DFT results

bare (111) facet of bixbyite-structured Sc$_2$O$_3$, ligand transfer O* + SOCl2 → O-SOCl* + Cl*, which hands Cl to a top Sc atom (originally bonded to 5 O), cell area 1.67 nm² by r²SCAN+rVV10 → r(Cl-Sc) at the TS, bond formed 2.46 Å, r(S-O) at the TS, bond formed 1.65 Å, sulfur-chlorine distance in the transition-state geometry, for the bond that breaks 2.78 Å, ω$_{imag}$ at the TS, lower bound on its absolute value 207 cm^-1